{"formula": "O interstitial defect in the vicinity of the orthorhombic HfO2(100)/a-SiO2 interface", "case": "0.1 Å into the orthorhombic HfO2 from interface 1, bonded to 1 Hf + 1 O at charge +1, bonded to 1 Hf + 1 Si at charge -2", "xc": "hybrid DFT (HSE06)", "remark": "one site in one model", "integrated spin density in charge state +1 [Bohr magnetons]": 1, "shortest interatomic distance from the O atom to a bonded neighbor, O, charge state +1 [Å]": 1.308, "IAO atomic charge of O for the defect in charge state +1 [e]": -0.09, "largest local magnetic moment by Hirshfeld analysis, on O, charge state +1 [Bohr magnetons]": 0.63}
{"formula": "shorted FeCAP made of (111)-oriented Pca21 Hf0.5Zr0.5O2 and Ru(0001) electrodes", "case": "6 cation planes thick, ordered alloy, hcp Ru strained to fit the film, abrupt single-domain model, polarization counted from cubic fluorite, with Pt in place of the metal of the electrode's first plane at its top interface, at the top electrode", "xc": "RPBE on r2SCAN+rVV10 geometries", "remark": "the same calculation in r2SCAN+rVV10 missed its lab check; includes any change in the interface's bonding", "change in the interfacial barrier E_C − E_F on ferroelectric switching (P away from minus toward the electrode) [eV]": 0.21}
{"formula": "Si0.5Ge0.5(100)-(2×1), with one H on each dimer atom, after adsorbing 3.3 HCl per nm²", "case": "1.23 nm² cell", "xc": "r2SCAN+rVV10", "remark": "a rebuilt layer, which a real surface needn't reach; one random arrangement of the alloy", "mean length of the H-Si bonds formed by added H with Si coordination number 1 [Å]": 1.485}
{"formula": "N2O* decomposition to N2* and O* on the (110) face of molybdenum carrying 2.3 acetylacetonate groups per square nanometer", "case": "1.75 nm² cell, acac: acetylacetonate", "xc": "harmonic transition-state theory on r2SCAN+rVV10//rev-vdW-DF2", "remark": "the same calculation in rev-vdW-DF2 missed its lab check on clean surfaces' barriers; the layer rearranges into a higher form than its reference, and a lower one may exist; the layer has a lower arrangement that the search missed", "log10 of the reverse reaction rate per site in s⁻¹ at unit coverages and 300 °C": -17.0}
{"formula": "(101)-oriented α-cristobalite SiO2 with a single-silanol surface concentration of 4.9 × 10¹⁴ cm⁻²", "case": "O atom (in C3H11AlNO3; bonded to H and O; accepting an H bond from O) of the adsorbed product of the step O-AlH2(NMe3)* + O3 → O-AlH(NMe3)(OOOH)* (earlier: AlH3(NMe3) binds at O-H and loses H as H2), adsorption density 0.61 nm⁻²", "xc": "HSE06 ΔSCF on r2SCAN+rVV10 geometries", "remark": "its lab check passed, but had no case like this; the product may have lower forms; less sure, as electrons probably drifted into a level that the hole pulls down", "BE(O 1s) relative to E_vac of the surface prior to adsorption (single-line experimental calibration) [eV]": 540.61, "O 1s binding energy shift relative to the substrate peak [eV]": 2.66}
{"formula": "tantalum monocarbide", "sg": "#225", "case": "Re in solid solution, chemical potentials bounded by the elemental phases or spontaneous vacancy formation, competing compounds not considered", "xc": "DFT (r2SCAN)", "remark": "not checked against measurements", "Ta-rich equilibrium activation enthalpy of interstitial diffusion, with its most stable site as the zero of energy [eV]": 9.49, "C-rich equilibrium activation enthalpy of interstitial diffusion, with its most stable site as the zero of energy [eV]": 10.12}
{"formula": "a Ge dangling bond (backed by three Ge) near the interface of Al2O3 on Ge(001)", "case": "0.7 Å into the Ge from interface 1, the upper (001) face of Ge against Al2O3, total charge 0, reaction: Ge-H + H′2 → Ge-H′ + HH′", "xc": "r2SCAN+rVV10 + transition-state theory with a kT/h prefactor", "remark": "one path at one site in one model; an end point may not be fully relaxed; more than one step, with one saddle converged; HSE06 and r2SCAN have different tops; not checked against measurements", "log10(k_reverse [s⁻¹]) at 125 °C, incl. ZPE": 2.6, "log10(k_reverse [s⁻¹]) at 400 °C, incl. ZPE": 7.0}
{"formula": "O vacancy near the amorphous HfO2/amorphous In2O3 interface", "case": "layer: amorphous HfO2, distance from interface 1: 1.0 Å, bonded atoms: 3 Hf + 1 In", "xc": "TASK", "remark": "one site in one model; one charge is only metastable; not converged with the cell's size; a lower structure may be missing; the same calculation in HSE06 missed its lab check", "Fermi level above the amorphous In2O3 VBM at which charge states +2 and +1 have equal formation energy [eV]": 2.85, "Fermi level above the amorphous In2O3 VBM at which charge states +2 and 0 have equal formation energy [eV]": 2.44}
{"formula": "dinickel silicide", "sg": "#62", "case": "random vacancies on the Si sublattice, defect concentration 36% on the Si sublattice, 12.0 per 100 sites overall, FM starting configuration", "xc": "LDA on PBEsol geometries", "remark": "the lattice partly rebuilt itself on relaxing; not fully relaxed", "mean absolute value of the on-site magnetic moments m_i [Bohr magnetons]": 0.00, "maximum absolute atomic magnetic moment [Bohr magnetons]": 0.01}
{"formula": "HfZrO4", "sg": "Pc", "case": "Rh on Hf's site, net spin 1 μB at charge -4 and 0 μB at charge -5, in a metastable form at charge -4", "xc": "hybrid DFT (HSE06)", "remark": "it has rearranged away from the named sites; one charge is never the lowest (negative U); the host also self-traps holes; such values missed their lab check", "spectral width of the emission at T = 0 K (h⁺ capture, initial q = -5) [eV]": 0.48}
{"formula": "tetragonal MoSi2(110) surface (Mo/Si-terminated) containing one S-on-Mo point defect 4.6 Å deep", "case": "relaxed S position: off-site", "xc": "RPBE on rescaled rev-vdW-DF2 geometries", "remark": "the same calculation in rev-vdW-DF2 missed its lab check on pure metals", "substitution energy ΔE_sub (S reservoir: H2S gas minus H2, Mo reservoir: solid Mo) [eV]": 5.29}
{"formula": "Hf atom dissolved interstitially in amorphous TiB2", "case": "largest interstitial voids as initial sites, relaxed, arithmetic mean over sites", "xc": "DFT (r2SCAN)", "remark": "a learned potential made the glass", "Bader effective charge of Hf at the easiest hop's saddle, positive for electron loss [e]": 1.42, "atoms-in-molecules (AIM) volume of Hf at the saddle of the easiest diffusion jump [Å³]": 13.6, "magnetic moment on Hf at the transition state for the lowest-energy-barrier hop [Bohr magnetons]": 0, "d_NN(Hf) at the saddle point of the lowest-barrier hop [Å]": 2.24}
{"formula": "Mo3Si", "sg": "Pm-3n", "case": "Cr3Si-type structure, in tension along [100], other stresses relaxed", "xc": "DFT (r2SCAN)", "remark": "past the first instability in r2SCAN", "lowest phonon frequency at 20% tensile strain (small-supercell wavevectors, translational modes excluded, negative if imaginary) [THz]": -1.85, "lowest phonon frequency at 22.5% tensile strain (small-supercell wavevectors, translational modes excluded, negative if imaginary) [THz]": -3.18}
{"formula": "HMe-amd adsorbed on Al/Cu-terminated θ-CuAl2(101)", "case": "HMe-amd: N,N'-dimethylacetamidine", "xc": "r2SCAN+rVV10//rev-vdW-DF2", "remark": "the same calculation in rev-vdW-DF2 missed its lab check on binding energies", "Gibbs adsorption energy within the harmonic approximation at 200 °C and 10 Pa [eV]": -0.39, "Gibbs adsorption energy within the harmonic approximation at 300 °C and 10 Pa [eV]": -0.12, "Gibbs adsorption energy within the harmonic approximation at 400 °C and 10 Pa [eV]": 0.15}
{"formula": "monoclinic HfO2", "sg": "P21/c", "case": "Si on Hf's site next to Ti on Hf's site, in its lowest form at each charge", "xc": "DD-r2SCAN", "remark": "the spin is unsure; not checked against measurements", "lowest eigenvalue of the elastic dipole tensor in charge state -2, with the Fermi level at the VBM (positive for lattice expansion) [eV]": -4.7, "middle principal elastic dipole moment at charge -2, Fermi level at VBM (sign convention: positive expands the crystal) [eV]": 3.9, "most positive principal value of the elastic dipole tensor for charge state -2, Fermi level pinned at the VBM (positive for an expansive defect) [eV]": 11.6}
{"formula": "hexagonal lanthana", "sg": "#164", "case": "O-site vacancy adjacent to Al at the La position (V_O–Al_La), charge -2, spin 1, on the O site with 4 La at a mean 2.39 Å, about C1 symmetry, nucleus: La with 7 O at 2.31 to 2.75 Å, 8.73 Å from the atom with the most spin", "xc": "r2SCAN on HSE06 geometries", "remark": "the ground state is unsure; probably depends on the cell's size", "∫(ρ↑ − ρ↓) dV over the atom's Voronoi cell [electrons]": 0.010}
{"formula": "Ge(110) surface with each top-layer Ge bonded to one H, after 17.7 O/nm² are adsorbed", "case": "lateral cell area of 1.36 nm²", "xc": "r2SCAN+rVV10", "remark": "a rebuilt layer, which a real surface needn't reach; from a provisional projection", "⟨ICOHP⟩ of intact Ge–Ge back bonds, before modification, surface Ge sites taking up 4 added O [eV]": -5.32, "⟨ICOHP⟩ of intact Ge–Ge backbonds, after modification, surface Ge with 4 added O [eV]": -5.49}
{"formula": "a shorted capacitor of wurtzite Al0.67Sc0.33N (0001) on Pt(111) and under W(110)", "case": "8 cation planes thick, ordered alloy with zigzag chains of the rarer cation, fcc Pt and bcc W strained to fit the film, abrupt single-domain model, polarized away from the top interface", "xc": "HSE06 band edges on the r2SCAN+rVV10 line-up", "remark": "this method missed its lab check; an electrode reconstructed", "electron Schottky barrier height with polarization pointing away from the interface [eV]": 1.36, "Schottky barrier for electrons Φ_Bn (P toward the contact) [eV]": 2.56, "Schottky barrier for holes Φ_Bp (P away from the contact) [eV]": 2.96, "φ_Bp at the interface where P points from the film into the electrode [eV]": 1.76}
{"formula": "Nb2O5 in the amorphous state", "case": "reaction Nb-O + NH3 → Nb-NH2 + H-O of one molecule with one Nb-O bond, one site picked for a low-lying product, d(Nb–O) = 1.86 Å, ∠Nb–O–Nb = 110°, attacked Nb bound to 5 O, leaving O to 2 Nb", "xc": "r2SCAN on r2SCAN+rVV10 geometries", "remark": "the same calculation in r2SCAN+rVV10 missed its lab check on reaction energies; a learned potential made the glass; other bonds change too; the search is unsure in glasses with a metal; the attacked bond doesn't fully break; counted from a lower form of the glass", "energy change on reaction, starting from the free gas and the gas-free glass (negative when favoured) [eV]": -0.72}
{"formula": "β-silicon nitride", "case": "Rh in an interstitial position (Rh_i), charge +1, spin 1, about S6 symmetry, nucleus: Rh with 6 N at 2.46 Å and 6 Si at 2.81 Å, part of the defect and with the most spin", "xc": "DD-PBE0 on HSE06 geometries", "remark": "transition-metal guests' couplings missed their lab check; the orbital term is left out, and may be large", "¹⁰³Rh isotropic hyperfine coupling constant A_iso [MHz]": 75.8, "anisotropic ¹⁰³Rh hyperfine constant b (A∥ = a + 2b) [MHz]": 8.17}
{"formula": "Ga at the Cu(111)‖3C-SiC(111) coincidence interface, SiC being Si-terminated", "case": "A = 0.72 nm² per solute, coincidence lattice of 13:9 surface meshes, azimuthal rotation 13.9°, SiC strained by -1.4% and -1.4%", "xc": "DFT (r2SCAN)", "remark": "not checked against measurements; an idealized interface, with no sites tried inside the SiC", "solute segregation energy to the lowest-energy site from a substitutional site in bulk Cu (negative if bound) [eV]": -0.06}
{"formula": "wurtzite aluminum nitride", "case": "Au at the Al position (Au_Al), charge 0, spin 1, about C1 symmetry, nucleus: N with 3 Al at 1.87 to 1.88 Å and 1 Au at 2.17 Å, 2.17 Å from the atom with the most spin", "xc": "r2SCAN on HSE06 geometries", "e²Qq/h (¹⁴N) [MHz]": 3.71, "∫(ρ↑ − ρ↓) dV over the atom's Voronoi cell [electrons]": 0.354}
{"formula": "Nb_4 cluster supported on a MoTe2 monolayer", "case": "lowest-energy geometry found, no chemical reaction with the support", "xc": "rev-vdW-DF2", "remark": "the same calculation in r2SCAN+rVV10 missed its lab check; rests on an intact structure that is metastable against reacting with the surface; the program warned about an electronic state", "energy cost of splitting off one atom as an isolated adatom [eV]": 3.13}
{"formula": "S-doped BP (F-43m, 6.7×10²⁰ cm⁻³, 1.56% of P sites substituted)", "case": "periodic dopants in the neutral charge state, lattice vectors of the r2SCAN-relaxed undoped host, spin-orbit effects omitted", "xc": "TASK on r2SCAN geometries", "remark": "the same calculation in HSE06 missed its lab check", "calculated carrier-induced bandgap shift at matched electron density (undoped host, uniform neutralising background) [eV]": -0.010, "optical effective mass of the undoped host with the same number of electrons added in a jellium background [mₑ]": 0.352, "unscreened ħω_p (undoped host, same electron count, jellium background) [eV]": 1.62}